Computed values

ScInGeSiO7 in P1, no. 1; r²SCAN (remark: doubtful: it includes the strain energy of another functional's geometry); ΔH_mix relative to Sc2GeSiO7 (Cm) and In2GeSiO7 (Cm): 2.125 meV/atom